Q: What does PBE+D3(BJ) give for NbWMo2S8 (Pmm2)?
A: The calculated density is 5.720 g/cc, the mean nearest-neighbor separation is 2.409 angstrom, the lattice parameter a is 3.191 angstrom, the length of lattice vector b is 11.93 angstrom, the c-axis length is 5.530 angstrom and the W–neighbour distance averaged over the 6 closest atoms is 2.409 angstrom.

Task: estimate the DFT-r2SCAN result for Tl4In3GaSe8 (P-42m).
Answer: calculated density 6.821 g/cc, mean nearest-neighbor separation 2.761 angstrom, lattice parameter a 8.171 angstrom, c-axis length 6.795 angstrom, In–neighbour distance averaged over the 4 closest atoms 2.619 angstrom and Ga–neighbour distance averaged over the 4 closest atoms 2.456 angstrom

Q: What does DFT-PBE give for ScBi2AlO6 (R3)?
A: The calculated density is 7.240 g/cc, the mean nearest-neighbor separation is 2.052 angstrom, the lattice parameter a is 5.628 angstrom, the c-axis length is 14.70 angstrom and the Bi–neighbour distance averaged over the 6 closest atoms is 2.426 angstrom.

Q: What does DFT-PBEsol give for Ge2Sn3Si3 (R3m)?
A: The calculated density is 4.689 g/cc, the mean nearest-neighbor separation is 2.515 angstrom, the lattice parameter a is 4.185 angstrom, the c-axis length is 41.03 angstrom, the Si–neighbour distance averaged over the 4 closest atoms is 2.548 angstrom and the Sn–neighbour distance averaged over the 4 closest atoms is 2.592 angstrom.

Q: What does DFT-PBEsol give for Cd8TeS3Se4 (R3m)?
A: The calculated density is 5.410 g/cc, the mean nearest-neighbor separation is 2.582 angstrom, the lattice parameter a is 8.547 angstrom, the c-axis length is 20.94 angstrom, the S–neighbour distance averaged over the 4 closest atoms is 2.556 angstrom and the Te–neighbour distance averaged over the 4 closest atoms is 2.748 angstrom.

Task: estimate the DFT-PBEsol result for YScTa2O8 (P2).
Answer: calculated density 7.170 g/cc, mean nearest-neighbor separation 1.964 angstrom, lattice parameter a 4.958 angstrom, length of lattice vector b 5.642 angstrom, c-axis length 5.173 angstrom and lattice parameter β (conventional cell) 93.47 deg

Task: estimate the DFT-PBEsol result for Hf2SiGeO8 (Immm).
Answer: calculated density 7.719 g/cc, mean nearest-neighbor separation 1.869 angstrom, lattice parameter a 5.996 angstrom, length of lattice vector b 6.417 angstrom, c-axis length 6.550 angstrom and Si–neighbour distance averaged over the 6 closest atoms 1.835 angstrom

Task: estimate the DFT-PBE result for Hf2Nb4B3C2 (C2).
Answer: calculated density 8.898 g/cc, mean nearest-neighbor separation 2.232 angstrom, lattice parameter a 5.669 angstrom, length of lattice vector b 9.756 angstrom, c-axis length 5.643 angstrom and lattice parameter β (conventional cell) 110.1 deg

Q: What does DFT-PBEsol give for Cd3GeS4 (R3m)?
A: The calculated density is 5.645 g/cc, the mean nearest-neighbor separation is 2.564 angstrom, the lattice parameter a is 7.629 angstrom, the c-axis length is 9.421 angstrom, the Ge–neighbour distance averaged over the 6 closest atoms is 2.707 angstrom and the Cd–neighbour distance averaged over the 6 closest atoms is 2.711 angstrom.

Q: What does DFT-PBEsol give for SnGeSi4O12 (C2)?
A: The calculated density is 3.376 g/cc, the mean nearest-neighbor separation is 1.650 angstrom, the lattice parameter a is 8.876 angstrom, the length of lattice vector b is 4.897 angstrom, the c-axis length is 11.22 angstrom and the lattice parameter β (conventional cell) is 90.58 deg.

Q: What does DFT-PBEsol give for Cd3Hg3S3Te2Se (P31m)?
A: The calculated density is 6.601 g/cc, the mean nearest-neighbor separation is 2.592 angstrom, the lattice parameter a is 7.493 angstrom, the c-axis length is 7.086 angstrom, the Te–neighbour distance averaged over the 4 closest atoms is 2.776 angstrom and the Se–neighbour distance averaged over the 4 closest atoms is 2.627 angstrom.

Q: What does DFT-PBEsol give for rock salt ScN (Fm-3m)?
A: The calculated density is 4.377 g/cc, the mean nearest-neighbor separation is 2.236 angstrom and the Sc–neighbour distance averaged over the 6 closest atoms is 2.236 angstrom.
In the lab, it shows a density of 4.21 g/cm³ (cubic, theoretical density).

Q: What does DFT-r2SCAN give for Cd3HgMgSe5 (Cm)?
A: The calculated density is 5.587 g/cc, the mean nearest-neighbor separation is 2.622 angstrom, the lattice parameter a is 7.475 angstrom, the length of lattice vector b is 21.60 angstrom, the c-axis length is 7.476 angstrom and the lattice parameter β (conventional cell) is 109.5 deg.

Q: What does DFT-r2SCAN give for Hf2Ti2NbC3N2 (Imm2)?
A: The calculated density is 9.161 g/cc, the mean nearest-neighbor separation is 2.206 angstrom, the lattice parameter a is 3.146 angstrom, the length of lattice vector b is 4.482 angstrom, the c-axis length is 15.67 angstrom and the N–neighbour distance averaged over the 6 closest atoms is 2.233 angstrom.

Q: What does DFT-PBEsol give for Ge3CSi12 (Pm)?
A: The calculated density is 3.083 g/cc, the mean nearest-neighbor separation is 2.244 angstrom, the lattice parameter a is 6.551 angstrom, the length of lattice vector b is 3.778 angstrom, the c-axis length is 12.53 angstrom and the lattice parameter β (conventional cell) is 100.0 deg.

Q: What does DFT-PBE give for BaSrF2I2 (Imma)?
A: The calculated density is 4.577 g/cc, the mean nearest-neighbor separation is 2.877 angstrom, the lattice parameter a is 6.258 angstrom, the length of lattice vector b is 6.269 angstrom, the c-axis length is 19.12 angstrom and the Ba–neighbour distance averaged over the 4 closest atoms is 2.722 angstrom.